First-principles data

Within optB88-vdW//rev-vdW-DF2, O2* → 2 O* on Cp-precovered Rh(111) (1.9 Cp/nm²) (surface cell area 1.57 nm²) (remark: the same calculation in rev-vdW-DF2 missed its lab check on clean surfaces' barriers; the clean surface's value is doubtful; the clean surface's cell may differ in width) is found to have an energy of the transition state less that on the clean surface, both relative to the gas of -0.28 eV. Within rev-vdW-DF2, the reaction MoCp(CO)2(NO)* → MoCp(CO)2* + NO* on Mo(110) precovered with 1.7 (Cp) per nm² (surface cell area 1.75 nm²) (remark: this method missed its lab check on clean surfaces' barriers; the barrier may be too high, as the path starts above the reactants' lowest state; the clean surface's value is doubtful) is found to have an energy of the transition state less that on the clean surface, both relative to the gas of -0.01 eV. the reaction Ru(CH3C(O)CHC(CH2)O)(acac)2* → Ru(acac)2* + CH3C(O)CHC(CH2)O* on Ru(0001) precovered with 15.7 Si per nm² (1.59 nm² cell, acac: acetylacetonate) was studied in rev-vdW-DF2 (remark: this method missed its lab check on clean surfaces' barriers; the search may have missed a lower arrangement of the layer; it binds differently on the clean surface; the clean surface's cell may differ in width), where its energy of the transition state less that on the clean surface, both relative to the gas equals 1.05 eV. Within optB88-vdW//rev-vdW-DF2, the reaction AlH3(N(CH3)3)* → AlH3* + N(CH3)3* on Al/Ni-terminated NiAl(110) precovered with 4.3 CO per nm² (surface cell area 0.94 nm²) (remark: the same calculation in rev-vdW-DF2 missed its lab check on clean surfaces' barriers; the clean surface's value is doubtful) is found to have an energy of the transition state less that on the clean surface, both relative to the gas of -0.10 eV. the conversion of surface-bound O2 to 2 O adatoms on the Ir(111) facet with an EtCp surface density of 1.2 per nm² (surface cell area 1.61 nm²) was studied in optB88-vdW//rev-vdW-DF2 (remark: the same calculation in rev-vdW-DF2 missed its lab check on clean surfaces' barriers; the clean surface's cell may differ in width), where its energy of the transition state less that on the clean surface, both relative to the gas equals -0.02 eV. the reaction Al(CH3)2Cl* → Al(CH3)2* + Cl* on Al-terminated θ-CuAl2(001) precovered with 2.2 acac per nm² (1.83 nm² cell, acac: acetylacetonate) was studied in RPBE//rev-vdW-DF2 (remark: the layer has a lower arrangement that the search missed; the saddle has no imaginary mode on a rigid slab; the surface itself rearranges; it binds differently on the clean surface; the clean surface's cell may differ in width), where its energy of the transition state less that on the clean surface, both relative to the gas equals 1.30 eV. the reaction Ti(N(CH3)2)4* → Ti(N(CH3)2)3* + N(CH3)2* on Si-terminated C54-TiSi2(111) precovered with 17.6 Ti per nm² (1.82 nm² cell) was studied in RPBE//rev-vdW-DF2 (remark: the barrier may be too high, as the path starts above the reactants' lowest state; the program warned about an electronic state; the clean surface was searched harder than the layer; it binds differently on the clean surface), where its energy of the transition state less that on the clean surface, both relative to the gas equals -0.61 eV. the reaction MoOCl4* → MoOCl3* + Cl* on Si-terminated tetragonal MoSi2(112) precovered with 19.4 Mo per nm² (1.24 nm² cell) was studied in r2SCAN+rVV10//rev-vdW-DF2 (remark: the same calculation in rev-vdW-DF2 missed its lab check on clean surfaces' barriers; the saddle has no imaginary mode on a rigid slab; an earlier saddle may be higher; the clean surface's value is doubtful), where its energy of the transition state less that on the clean surface, both relative to the gas equals -5.35 eV.